Relaxed structures from a DFT study of C on N's site at the threading mixed (a+c) dislocation in AlN (P63mc)

They can include metastable forms and reference structures, such as a clean host or a free molecule. Learned potentials proposed many of the starting structures, and made any amorphous part.

The defect in the dipole's cell (Al336CN335, charge -1), relaxed in r2SCAN:
672
Lattice="18.421 -18.8895 1.8583 18.7425 18.8895 -2.6399 0 0 9.9566" pbc="T T T"
N 22.891 11.657 -1.551
N 16.701 11.755 -1.487
Al 27.509 7.21 -1.39
N 19.825 11.705 -1.437
N 15.287 14.526 -1.394
Al 25.946 9.841 -1.263
N 18.455 14.43 -1.268
N 21.548 14.379 -1.292
Al 13.5 9.956 -1.158
Al 24.443 7.204 -1.074
Al 26.081 4.574 -1.036
Al 15.112 7.213 -1.003
Al 16.653 9.934 -0.952
Al 22.877 9.871 -1.002
Al 24.461 12.515 -1.021
Al 15.133 12.679 -0.956
N 20.377 17.102 -0.993
N 17.289 17.17 -0.998
Al 18.259 7.222 -0.888
Al 21.37 7.205 -0.911
Al 19.785 9.902 -0.899
Al 31.341 1.319 -0.781
Al 27.86 2.014 -0.795
Al 16.834 4.521 -0.797
Al 19.958 4.523 -0.768
Al 23.04 4.521 -0.84
Al 18.293 12.612 -0.811
Al 21.402 12.572 -0.832
Al 34.464 1.004 -0.688
Al 24.829 1.849 -0.676
Al 18.677 1.823 -0.575
Al 21.76 1.822 -0.6
Al 20.056 15.29 -0.594
Al 16.939 15.353 -0.63
Al 23.589 -0.878 -0.381
Al 26.662 -0.806 -0.401
N 31.861 4.656 -0.273
Al 18.887 18.02 -0.298
Al 25.46 -3.564 -0.108
Al 9.436 0.452 -0.074
Al 33.403 3.701 -0.094
N 30.384 -4.278 -0.043
Al 6.546 0.775 0.049
N 7.099 4.416 -0.018
Al 28.649 -3.453 0.098
Al 3.486 0.866 0.05
Al 27.195 -6.241 0.184
Al 13.18 -3.686 0.243
N 8.841 7.104 0.303
Al 5.432 3.537 0.383
N 29.072 4.539 0.405
Al 30.359 -6.112 0.535
N 10.377 4.273 0.48
N 27.468 7.212 0.488
N 10.412 9.922 0.456
N 8.715 -4.677 0.637
Al 8.621 3.434 0.6
N 25.91 9.864 0.622
Al 11.771 -6.384 0.719
Al 7.201 6.21 0.7
N 11.969 7.122 0.652
N 7.173 -7.286 0.796
N 26.064 4.549 0.844
N 24.424 7.204 0.813
N 13.523 9.954 0.76
N 32.622 -1.546 0.851
Al 30.642 3.607 0.869
Al 29.054 6.324 0.911
N 15.127 7.199 0.91
N 22.855 9.885 0.89
N 24.416 12.552 0.866
Al 10.264 -9.035 0.991
Al 10.272 -3.895 1.008
N 13.678 4.415 0.965
Al 10.367 6.129 1.042
N 18.269 7.214 1.016
N 21.367 7.203 0.985
N 16.663 9.934 0.956
N 19.78 9.909 1.001
N 15.154 12.685 0.954
Al 32.225 -3.364 1.066
N 27.861 1.923 1.09
N 16.853 4.5 1.111
N 19.972 4.51 1.132
N 23.044 4.508 1.053
Al 27.487 8.975 1.05
N 18.285 12.627 1.092
N 21.373 12.596 1.064
Al 8.745 -6.428 1.209
N 5.816 -4.581 1.164
N 34.492 1.068 1.224
C 31.292 1.589 1.152
N 24.838 1.82 1.222
Al 11.942 8.981 1.193
N 29.541 -0.603 1.293
N 12.499 1.612 1.331
N 15.603 1.765 1.317
N 18.696 1.804 1.327
N 21.776 1.805 1.3
Al 25.999 6.333 1.32
Al 13.519 11.796 1.349
N 20.013 15.321 1.307
N 16.906 15.367 1.274
Al 27.644 3.721 1.397
Al 13.558 6.264 1.417
Al 24.415 8.978 1.375
N 7.789 -1.975 1.496
N 20.524 -0.906 1.538
N 23.602 -0.902 1.52
N 26.659 -0.853 1.497
Al 12.161 3.442 1.542
Al 22.934 6.305 1.547
Al 15.077 9.032 1.454
Al 22.91 11.65 1.537
N 4.717 -1.839 1.596
N 11.318 -1.332 1.636
N 14.351 -0.995 1.641
N 17.439 -0.917 1.575
Al 34.246 -0.764 1.56
Al 24.621 3.631 1.643
Al 16.715 6.321 1.596
Al 19.84 6.316 1.634
Al 18.22 9.021 1.577
Al 21.333 8.992 1.551
Al 16.688 11.739 1.581
Al 19.824 11.693 1.641
N 18.85 18.055 1.599
N 22.329 -14.386 1.706
N 19.214 -14.334 1.72
Al 7.378 -3.757 1.727
N 22.349 -3.619 1.74
Al 31.314 -0.402 1.661
Al 15.321 3.586 1.719
Al 15.253 14.477 1.665
N 19.248 -3.612 1.762
N 25.48 -3.6 1.8
N 9.411 0.483 1.789
Al 18.45 3.618 1.778
Al 21.55 3.614 1.755
Al 18.431 14.402 1.804
Al 21.534 14.357 1.79
Al 18.826 -17.974 1.925
N 16.158 -14.267 1.884
N 20.941 -11.683 1.873
N 24.087 -11.734 1.93
N 22.557 -9.017 1.939
N 20.946 -6.315 1.883
N 24.07 -6.322 1.92
N 16.177 -3.633 1.873
N 6.556 0.814 1.939
N 3.508 0.895 1.95
Al 23.356 0.917 1.94
Al 26.428 0.979 1.87
Al 29.444 1.263 1.856
N 17.844 -11.64 1.977
N 19.439 -8.987 1.966
N 17.849 -6.305 1.971
Al 4.385 -3.648 1.972
N 28.666 -3.5 2
Al 14.126 0.835 2.013
Al 17.195 0.9 1.995
Al 20.276 0.908 1.979
Al 33.025 2.059 2.016
N 16.35 -8.976 2.142
N 25.7 -9.026 2.058
N 27.219 -6.266 2.094
N 13.155 -3.76 2.11
Al 17.267 17.134 2.072
Al 20.35 17.075 2.082
Al 20.732 -15.296 2.204
N 14.782 -6.342 2.196
Al 19.02 -1.801 2.215
Al 22.104 -1.801 2.189
Al 25.193 -1.77 2.195
Al 28.286 -1.658 2.179
Al 11.17 0.521 2.178
Al 17.663 -15.255 2.284
N 14.774 -11.609 2.266
Al 15.948 -1.824 2.289
Al 9.482 -1.489 2.331
Al 6.336 -1.022 2.273
Al 3.23 -0.925 2.321
N 5.458 3.571 2.29
Al 22.479 -12.616 2.423
Al 20.821 -4.505 2.384
Al 23.94 -4.498 2.405
Al 12.898 -1.971 2.4
Al 19.379 -12.579 2.45
Al 20.99 -9.9 2.516
N 13.271 -8.978 2.464
Al 19.412 -7.197 2.532
Al 22.513 -7.21 2.5
N 30.409 -6.129 2.458
Al 17.746 -4.504 2.462
Al 27.117 -4.419 2.547
N 8.636 3.436 2.49
Al 16.322 -12.537 2.649
Al 17.907 -9.877 2.626
Al 24.111 -9.928 2.558
Al 25.653 -7.194 2.602
N 11.719 -6.348 2.598
Al 8.187 1.592 2.646
Al 5.105 1.741 2.648
Al 2.02 1.804 2.645
N 7.23 6.227 2.609
N 11.733 -11.614 2.693
Al 27.252 -9.941 2.75
Al 16.35 -7.203 2.703
Al 14.722 -4.553 2.662
N 30.453 3.782 2.666
N 10.147 -3.668 2.777
N 28.956 6.373 2.792
Al 14.844 -9.862 2.893
N 10.212 -9.008 2.871
Al 28.805 -7.112 2.857
N 32.166 -3.414 2.941
Al 31.984 4.67 2.86
N 27.426 8.978 2.936
Al 13.3 -7.217 3.022
Al 30.426 -4.285 3.042
Al 7.102 4.376 3.045
N 10.423 6.128 2.965
Al 13.295 -12.524 3.057
N 8.692 -6.372 3.087
Al 11.706 -4.562 3.112
N 11.977 8.966 3.11
N 25.931 6.313 3.208
Al 11.794 -9.876 3.285
N 27.521 3.676 3.264
N 13.586 6.247 3.328
N 24.371 8.967 3.265
N 13.546 11.799 3.266
N 12.143 3.451 3.434
N 22.888 6.284 3.442
Al 8.812 7.093 3.363
N 15.095 9.026 3.365
N 21.312 8.986 3.448
N 22.89 11.657 3.428
Al 10.266 -7.262 3.46
N 34.222 -0.747 3.451
N 31.286 -0.489 3.549
N 24.546 3.593 3.537
Al 29.088 4.633 3.49
N 16.71 6.306 3.502
N 19.814 6.3 3.535
N 18.218 9.018 3.48
Al 10.385 9.92 3.518
N 19.826 11.703 3.541
N 16.703 11.752 3.491
N 7.282 -3.672 3.594
N 15.299 3.565 3.626
Al 10.422 4.301 3.566
Al 27.495 7.231 3.588
N 15.292 14.517 3.582
N 29.432 1.264 3.74
N 18.415 3.593 3.682
N 21.498 3.584 3.654
Al 11.951 7.133 3.713
Al 25.942 9.848 3.715
N 18.457 14.426 3.709
N 21.548 14.379 3.686
N 18.849 -17.94 3.827
Al 8.834 -4.635 3.753
N 23.305 0.877 3.84
N 26.385 0.94 3.769
Al 13.5 9.955 3.821
Al 7.224 -7.274 3.891
N 4.322 -3.605 3.864
Al 32.614 -1.611 3.911
N 14.099 0.801 3.909
N 17.158 0.867 3.894
N 20.231 0.875 3.879
N 33.032 2.083 3.899
Al 26.07 4.577 3.943
Al 24.438 7.207 3.904
Al 13.655 4.458 4.026
Al 15.112 7.212 3.976
Al 16.653 9.932 4.027
Al 22.876 9.872 3.977
Al 24.46 12.517 3.957
Al 15.135 12.674 4.023
N 20.378 17.101 3.985
N 17.293 17.161 3.976
N 20.757 -15.267 4.107
N 18.978 -1.833 4.114
N 22.063 -1.834 4.089
N 25.156 -1.809 4.096
N 28.242 -1.713 4.071
N 11.152 0.552 4.053
Al 23.036 4.522 4.139
Al 18.259 7.222 4.09
Al 21.368 7.205 4.067
Al 19.785 9.901 4.079
Al 21.402 12.572 4.146
N 17.685 -15.213 4.179
N 15.907 -1.861 4.186
N 9.424 -1.381 4.233
N 6.28 -0.969 4.176
N 3.181 -0.882 4.222
Al 31.331 1.332 4.154
Al 27.848 2.029 4.19
Al 16.834 4.521 4.181
Al 19.957 4.523 4.21
Al 18.294 12.61 4.167
N 19.387 -12.553 4.347
N 22.495 -12.592 4.325
Al 5.83 -4.605 4.259
N 20.79 -4.526 4.284
N 23.922 -4.521 4.312
N 12.879 -2.023 4.28
Al 34.47 1.002 4.298
Al 24.825 1.85 4.304
Al 16.942 15.346 4.347
N 14.675 -15.051 4.426
N 20.988 -9.89 4.415
N 19.389 -7.201 4.428
N 22.504 -7.216 4.404
N 17.704 -4.529 4.355
Al 29.572 -0.504 4.396
Al 12.5 1.677 4.401
Al 15.588 1.795 4.392
Al 18.677 1.823 4.403
Al 21.759 1.823 4.379
Al 20.057 15.288 4.384
N 16.323 -12.489 4.534
N 17.892 -9.86 4.518
N 24.123 -9.923 4.465
N 25.661 -7.207 4.515
N 14.661 -4.585 4.547
N 27.112 -4.452 4.463
N 8.137 1.655 4.537
N 1.982 1.845 4.545
N 5.066 1.788 4.548
Al 17.358 -17.023 4.551
N 16.311 -7.206 4.591
Al 7.737 -2.049 4.594
Al 20.506 -0.887 4.614
Al 23.588 -0.878 4.598
Al 26.659 -0.807 4.577
N 27.28 -9.952 4.667
Al 4.686 -1.872 4.673
Al 11.286 -1.215 4.73
Al 14.338 -0.953 4.716
Al 17.424 -0.892 4.652
N 31.928 4.721 4.725
Al 18.888 18.016 4.679
Al 19.254 -14.366 4.802
Al 22.349 -14.416 4.78
N 14.815 -9.842 4.778
N 28.835 -7.134 4.776
Al 19.237 -3.593 4.84
Al 22.331 -3.598 4.814
N 13.269 -12.458 4.935
N 13.245 -7.234 4.906
N 30.384 -4.282 4.935
Al 25.459 -3.565 4.871
Al 9.436 0.451 4.904
Al 33.442 3.727 4.881
Al 16.234 -14.287 4.978
Al 20.956 -11.695 4.952
Al 24.081 -11.745 5
Al 19.452 -8.983 5.047
Al 22.552 -9.014 5.013
Al 20.94 -6.301 4.961
Al 24.055 -6.304 4.993
N 11.623 -4.638 4.98
Al 16.177 -3.607 4.957
Al 6.546 0.774 5.027
Al 3.487 0.866 5.029
N 7.1 4.417 4.961
Al 17.885 -11.648 5.064
Al 25.681 -9.023 5.126
Al 17.857 -6.29 5.054
Al 28.646 -3.458 5.076
N 11.746 -9.873 5.167
Al 16.382 -8.97 5.23
Al 27.194 -6.243 5.164
Al 13.18 -3.685 5.22
N 10.207 -7.283 5.34
Al 14.805 -6.321 5.289
N 29.005 4.63 5.345
N 8.842 7.104 5.281
Al 14.84 -11.612 5.352
Al 5.433 3.537 5.361
N 10.412 9.923 5.435
Al 30.359 -6.115 5.514
N 10.377 4.273 5.459
N 27.455 7.239 5.471
Al 13.317 -8.987 5.557
N 8.714 -4.674 5.615
Al 8.622 3.434 5.579
N 11.969 7.122 5.631
N 25.904 9.873 5.601
Al 11.771 -6.381 5.697
Al 30.599 3.84 5.71
Al 7.201 6.21 5.678
N 13.523 9.954 5.738
Al 11.791 -11.628 5.788
N 7.171 -7.282 5.773
N 32.628 -1.565 5.82
N 26.06 4.556 5.825
N 24.419 7.209 5.79
N 24.414 12.555 5.845
N 13.678 4.415 5.943
Al 29.039 6.381 5.902
N 15.127 7.199 5.889
N 16.663 9.934 5.934
N 22.853 9.887 5.869
N 15.154 12.685 5.934
Al 10.26 -9.029 5.967
Al 10.271 -3.892 5.986
Al 32.225 -3.382 6.036
N 23.043 4.509 6.032
Al 10.367 6.129 6.02
N 18.268 7.215 5.994
N 21.366 7.203 5.963
Al 27.48 8.994 6.034
N 19.779 9.909 5.979
N 21.372 12.597 6.043
N 5.816 -4.579 6.141
N 31.363 1.449 6.095
N 27.893 1.959 6.069
N 16.853 4.5 6.089
N 19.972 4.51 6.111
N 18.285 12.626 6.07
Al 8.744 -6.425 6.187
N 34.489 1.038 6.2
N 24.849 1.824 6.2
Al 11.942 8.982 6.171
N 29.547 -0.556 6.261
N 12.499 1.612 6.309
N 15.604 1.765 6.296
N 18.697 1.804 6.306
N 21.78 1.805 6.279
Al 25.992 6.341 6.299
Al 13.519 11.797 6.327
N 20.013 15.32 6.285
N 16.907 15.365 6.252
N 17.326 -16.986 6.449
Al 27.647 3.752 6.389
Al 13.558 6.264 6.395
Al 15.077 9.032 6.432
Al 24.412 8.981 6.354
N 7.789 -1.974 6.474
N 20.525 -0.905 6.516
N 23.605 -0.9 6.498
N 26.665 -0.841 6.471
Al 34.251 -0.788 6.541
Al 12.161 3.442 6.52
Al 22.932 6.307 6.526
Al 21.332 8.992 6.53
Al 22.908 11.651 6.516
N 4.718 -1.838 6.574
N 11.318 -1.332 6.614
N 14.352 -0.995 6.619
N 17.44 -0.916 6.553
Al 31.31 -0.474 6.637
Al 24.621 3.634 6.622
Al 16.714 6.321 6.574
Al 19.84 6.316 6.613
Al 18.22 9.021 6.555
Al 16.687 11.74 6.56
Al 19.824 11.693 6.619
Al 15.252 14.478 6.644
N 18.851 18.053 6.577
N 22.331 -14.386 6.684
N 19.222 -14.332 6.698
Al 7.378 -3.756 6.706
N 19.25 -3.611 6.74
N 22.35 -3.617 6.718
Al 15.321 3.586 6.698
Al 21.55 3.615 6.734
N 33.415 3.791 6.747
N 25.482 -3.594 6.779
N 9.411 0.484 6.767
Al 26.453 0.994 6.843
Al 29.516 1.337 6.816
Al 18.45 3.618 6.756
Al 18.431 14.402 6.782
Al 21.534 14.357 6.768
Al 18.827 -17.974 6.903
N 16.184 -14.249 6.861
N 20.944 -11.681 6.851
N 24.088 -11.733 6.909
N 19.442 -8.984 6.944
N 22.558 -9.016 6.917
N 17.851 -6.302 6.949
N 20.947 -6.313 6.861
N 24.072 -6.319 6.898
N 16.178 -3.632 6.851
N 6.555 0.814 6.917
N 3.507 0.895 6.928
Al 23.364 0.919 6.918
Al 33.015 2.017 6.948
N 17.853 -11.633 6.956
N 25.701 -9.024 7.037
Al 4.384 -3.648 6.95
N 28.67 -3.481 6.974
Al 14.126 0.835 6.992
Al 17.196 0.9 6.973
Al 20.279 0.909 6.957
N 16.356 -8.969 7.12
N 27.222 -6.26 7.074
N 13.155 -3.759 7.088
Al 28.295 -1.631 7.15
Al 17.27 17.132 7.054
Al 20.351 17.075 7.06
Al 20.736 -15.296 7.184
N 14.789 -11.588 7.239
N 14.784 -6.339 7.174
Al 19.021 -1.8 7.193
Al 22.106 -1.798 7.167
Al 25.2 -1.762 7.173
Al 11.17 0.521 7.156
Al 17.674 -15.252 7.263
Al 15.949 -1.823 7.268
Al 9.482 -1.488 7.31
Al 6.335 -1.022 7.252
Al 3.23 -0.925 7.3
N 5.457 3.571 7.269
Al 19.383 -12.577 7.429
Al 22.481 -12.615 7.401
N 13.275 -8.971 7.442
N 30.408 -6.127 7.436
Al 17.747 -4.502 7.44
Al 20.822 -4.504 7.363
Al 23.943 -4.495 7.383
Al 12.898 -1.97 7.379
Al 20.992 -9.899 7.494
Al 24.112 -9.927 7.536
Al 19.413 -7.195 7.511
Al 22.514 -7.208 7.478
Al 27.122 -4.408 7.524
N 8.636 3.436 7.468
N 30.449 3.691 7.491
Al 16.331 -12.526 7.628
Al 17.911 -9.873 7.605
Al 25.655 -7.191 7.581
N 11.72 -6.345 7.576
Al 14.722 -4.551 7.64
Al 8.187 1.592 7.624
Al 5.104 1.741 7.626
Al 2.018 1.803 7.623
N 7.23 6.227 7.587
N 11.736 -11.598 7.67
Al 27.253 -9.94 7.728
Al 16.353 -7.198 7.681
N 10.21 -9 7.849
Al 28.805 -7.11 7.836
N 10.147 -3.666 7.755
Al 31.975 4.602 7.819
N 28.978 6.33 7.786
Al 14.852 -9.848 7.872
N 32.165 -3.418 7.913
N 10.423 6.129 7.943
N 27.432 8.966 7.918
Al 13.317 -12.468 8.049
Al 13.302 -7.211 8.001
Al 30.429 -4.282 8.022
Al 7.101 4.377 8.023
N 8.691 -6.368 8.066
Al 11.707 -4.559 8.09
N 11.977 8.967 8.088
N 25.934 6.311 8.184
N 24.373 8.965 8.243
N 13.545 11.801 8.244
Al 11.795 -9.861 8.261
N 27.543 3.679 8.254
N 13.586 6.247 8.306
Al 8.812 7.093 8.341
N 15.095 9.027 8.343
Al 10.266 -7.256 8.439
N 34.226 -0.756 8.431
N 12.143 3.452 8.412
N 22.89 6.284 8.421
N 21.312 8.987 8.427
N 31.293 -0.496 8.502
N 24.553 3.594 8.514
Al 10.422 4.301 8.544
Al 29.156 4.567 8.495
N 16.71 6.306 8.48
N 19.815 6.3 8.513
N 18.218 9.019 8.459
Al 10.385 9.921 8.497
N 7.282 -3.67 8.573
N 15.3 3.565 8.604
N 21.501 3.584 8.633
Al 8.834 -4.633 8.732
N 26.387 0.94 8.741
N 29.445 1.262 8.678
N 18.416 3.593 8.66
Al 11.951 7.134 8.691
N 18.846 -17.944 8.805
N 4.322 -3.604 8.843
N 23.307 0.878 8.817
N 33.026 2.054 8.815
Al 7.221 -7.267 8.871
Al 32.62 -1.608 8.902
N 14.099 0.8 8.887
N 17.159 0.867 8.873
N 20.231 0.875 8.857
N 28.245 -1.703 9.042
N 11.152 0.552 9.032
Al 13.655 4.458 9.004
N 20.755 -15.268 9.086
N 18.978 -1.834 9.092
N 22.064 -1.834 9.068
N 25.159 -1.806 9.074
N 17.681 -15.222 9.158
Al 5.829 -4.603 9.238
N 15.907 -1.862 9.164
N 9.423 -1.38 9.211
N 6.28 -0.968 9.155
N 3.181 -0.881 9.201
N 19.384 -12.556 9.326
N 22.494 -12.592 9.304
N 17.703 -4.531 9.334
N 20.79 -4.527 9.263
N 23.922 -4.52 9.29
N 12.879 -2.025 9.258
N 20.986 -9.891 9.394
N 24.123 -9.922 9.444
N 19.387 -7.203 9.407
N 22.504 -7.216 9.382
N 27.114 -4.448 9.44
Al 29.58 -0.499 9.375
Al 12.5 1.676 9.38
Al 15.588 1.795 9.37
Al 17.353 -17.031 9.529
N 16.315 -12.505 9.514
N 17.889 -9.865 9.497
N 25.662 -7.206 9.493
N 14.66 -4.587 9.525
N 8.137 1.656 9.516
N 1.982 1.845 9.523
N 5.066 1.788 9.526
N 27.28 -9.952 9.645
N 16.309 -7.211 9.571
Al 7.736 -2.047 9.573
Al 17.424 -0.893 9.63
Al 20.506 -0.887 9.593
Al 4.686 -1.871 9.651
Al 11.286 -1.216 9.708
Al 14.338 -0.954 9.694
Al 19.249 -14.37 9.781
Al 22.347 -14.416 9.758
N 14.811 -9.857 9.759
N 28.836 -7.132 9.754
Al 19.237 -3.594 9.819
Al 22.331 -3.598 9.792
N 13.268 -12.496 9.924
Al 20.954 -11.697 9.93
N 13.244 -7.239 9.885
Al 20.939 -6.302 9.939
Al 16.177 -3.608 9.936
Al 16.22 -14.308 9.956
Al 17.879 -11.656 10.043
Al 24.08 -11.745 9.978
Al 19.449 -8.986 10.026
Al 22.551 -9.014 9.992
Al 17.855 -6.293 10.033
Al 24.054 -6.303 9.971
N 11.623 -4.64 9.958
N 11.747 -9.887 10.144
Al 25.681 -9.022 10.104
Al 16.378 -8.977 10.21
Al 14.835 -11.63 10.341
N 10.208 -7.288 10.319
Al 14.804 -6.324 10.269
Al 13.316 -8.994 10.537
Al 11.799 -11.642 10.775
N 17.326 -16.99 11.425
